Al₂Zn₆MgLi₃ (R3m, no. 160)
functional: r2SCAN+D3(BJ)
atomic volume: 15.6 A^3/atom

In₂Ni₄CaLa (P6̄m2, no. 187)
functional: PET-OMat-S (machine-learned potential)
remark: without LO-TO splitting
highest Γ-point phonon frequency: 221 1/cm